{"formula": "Mg2ZnO3", "sg": "Cmc21", "xc": "r2SCAN", "formation energy [eV per atom]": -2.47}